Computed values

Q: What does DD-r2SCANH give for Be2Cd2ZnHgS6 (Cm) (+0.75% shear strain between [100] and [010])?
A: The theoretical direct band gap is 2.803 eV.